| crystal | space group | case | functional | remark | result |
|---|---|---|---|---|---|
| NiBaO₂ | Cmcm, no. 63 | - | r2SCAN+U | - | magnetic moment 0.00 μB per atom |
| Li2InGaS4 | P21 | - | r²SCAN | - | magnetic moment 0.00 μB per atom |
| PtSi₃₉ | I4̄, no. 82 | - | r²SCAN | - | density 2.66 g/cm³; energy above competing phases 41 meV/atom; cohesive energy 4.69 eV/atom |
| Pt₃Pd₆V | Pm, no. 6 | - | r²SCAN | - | volume 14.8 Å³ per atom |
| ATO-type SiO2 at 360 K and 6 bar | - | 20% Xe in Kr, emptied to 0.02 bar | Our DFT code (r2SCAN-D4) | - | share released 94.4 % |
| DyCo2RuB2 | Cmmm | - | r²SCAN | 4f moments left out | magnetic moment 0.00 μB per atom |
| Cu6Ga4S9 | Cm | - | r²SCAN | - | formation energy -0.59 eV per atom |
| threefold vacancy beside Ti and Sr in HfO2 at Δμ(O) = −2 eV | - | - | VASP (PBEsol, Makov-Payne) | - | correlation energy U 0.548 eV; binding energy 2.67 eV |